First-principles data

## Zn4CrAlO7 (space group P63/mmc)
PBE+U results
net magnetic moment μ: 0.23 μB/atom

## InGa2Sb3 (space group Imm2, no. 44), (001) biaxial strain, ε = -1%
GGA-PBEsol results
atomic volume: 30.2 Å³/atom

## Pb2SnTiO6 (space group R3m, no. 160), (0001) biaxial strain, ε = -2%
GGA-PBE results
lowest ω_opt(Γ) (< 0 if imaginary): -93.40 1/cm
orientationally averaged electronic relative permittivity ε_r,∞: 6.659
static refractive index n(0) averaged over directions: 2.580
birefringence Δn (n_e − n_o): -0.024

## Ba2ZrMnO6 (space group P4/mmm, no. 123)
BLYP results
remark: not the ground state; doubtful: it includes the strain energy of another functional's geometry
formation energy: -2.96 eV per atom

## TaW3CN3 (space group P3m1)
r²SCAN results
DOS near E_F (about ±0.2 eV): 0.365 states/eV per atom

## TlBiSSe (space group C2/m, no. 12)
MACE-MPA-0 (machine-learned potential) results
formation energy: -0.45 eV per atom

## B2 NiTi (space group Pm-3m)
GGA-PBEsol results
DOS near E_F (about ±0.2 eV): 1.387 states/eV per atom
mean magnitude of the group velocity on the Fermi surface: 3.398 10⁵ m/s

## Re2S4Cl5 (space group P1)
LDA results
remark: doubtful
directional harmonic mean hole mass ⟨1/m_h*⟩⁻¹: 4.244 m0

## CrTiS4 (space group Cmmm, no. 65)
PET-OMat-S (machine-learned potential) results
remark: without LO-TO splitting
maximum zone-center phonon frequency (no LO-TO splitting): 373 1/cm

## alpha-cristobalite SiO2 (space group P41212), -1% uniaxial strain along [110]
RPBE results
computed band gap: 5.83 eV
experiment: unstrained SiO2 (amorphous, fused silica): band gap 8.9 eV

## hexagonal lutetium oxide, (0001) biaxial strain, ε = +0.75%
GGA-PBEsol results
lowest ω_opt(Γ) (< 0 if imaginary): 101.1 1/cm

## CrCl3 (space group R-3), on the lattice of CrBr3
rVV10 results
largest single-site spin moment (m_max): 2.701 Bohr magnetons
experiment: unstrained CrCl3 (hexagonal): ordered moment 2.7 μB (for Cr, neutron diffraction)